[PBE] KRb₃Ni₂O₄ (Amm2, orthorhombic), (001) biaxial strain, ε = -2.4%: longest distance from O to its first shell of neighbours = 1.703 Å, strain normal to the (001) plane = 1.474 %